DFT results

Compound & Symmetry & System & Method & Remark & Result \\
\hline
LaCrS$_{3}$(010) slab & Pnma & 5.7 Å thick film & HSE & - & calculated E$_{gap}$ 1.34 eV \\
CuGeAsS & R3m & (11-20) surface, 5.7 Å film & DFT-LDA & doubtful & vacuum work function 5.24 eV \\
Ba2CaFeO6 & Fm-3m & (110) surface, 8.7 Å film & GGA-PBEsol & - & electronic DOS in a window of about ±0.2 eV centered on the Fermi energy 0.443 states/eV per atom; spin polarisation near the Fermi level -85.79 %; maximum local spin moment 2.230 Bohr magnetons \\
RbVN$_{2}$ & Fd-3m & neutral vanadium monovacancy, 32-atom simulation cell & r²SCAN & - & mean radial displacement of the defect's first coordination shell (positive outward) 0.134 Å; maximum change in position of a host atom 0.551 Å \\
Fe4NiAl5 & P4/mmm & - & GGA-PBEsol & - & bulk modulus K 187 GPa \\
AgH$_{3}$NBr & P2$_{1}$/m & mercury-on-silver substitution, 1 of 8 replaced & PET-OMat-S+D3(BJ) (machine-learned potential) & - & substitutional energy 0.54 eV \\
PbCdSnSe3 & C2 & - & r²SCAN & - & energy at which optical absorption first reaches 10 per micrometre 1.409 eV; reflectance at 589 nm 51.68 %; real part of the complex refractive index at 589 nm 5.101; k (589 nm) 2.236; real part of the complex refractive index at 193 nm 1.194; k (193 nm) 1.650 \\
Mn2ZnGa & P4/mmm & neutral Ga-on-Mn antisite, 32-atom cell & r²SCAN & - & mean radial displacement of the defect's first coordination shell (positive outward) 0.008 Å; maximum change in position of a host atom 0.074 Å \\
ordered Mg$_{0.8}$Zn$_{0.2}$Rh(110) slab & P4/mmm & 4.3 Å thick film & r²SCAN & - & vacuum work function 4.01 eV \\
SrV2P4O14 & P-1 & Cl substituting for O (site 5 of 7), 1 in 28 & r²SCAN & - & maximum local spin moment 2.029 Bohr magnetons \\
Rb$_{2}$TeO$_{4}$ & I4/mmm & neutral fluorine interstitial, pure-element reservoirs, 35-atom supercell & GGA-PBEsol & - & formation energy E$_{f}$ -0.16 eV \\
BaMgAgGa & R3m & - & HSE03+SOC & - & electronic DOS in a window of about ±0.2 eV centered on the Fermi energy 0.566 states/eV per atom; avg. Fermi velocity v$_{F}$ 3.733 10⁵ m/s \\
Mn4Co3Ni & P4/mmm & (110) surface, 6.0 Å film & r²SCAN+rVV10 & doubtful: it includes the strain energy of another functional's geometry & surface energy σ 2.64 J m⁻² \\
Sn4GeSe10 & P-3m1 & neutral Li interstitial, 45-atom cell, from the pure elements & rVV10 & - & formation energy E$_{f}$ -1.82 eV \\
Sn$_{6}$Ge$_{5}$Si & P3m1 & neutral tin monovacancy (site 6 of 6), pure-element reservoirs, 36-atom supercell & HSE & doubtful: it includes the strain energy of another functional's geometry & formation energy E$_{f}$ 1.14 eV \\
Ba8Ga3FeSe4 & Cm & - & r²SCAN & - & density 4.715 g/cm³; mean nearest-neighbour (NN) spacing 3.104 Å; a-axis lattice constant 9.562 Å; b lattice parameter 9.189 Å; cell parameter along the c axis 13.68 Å; β (conventional cell) 100.1 deg \\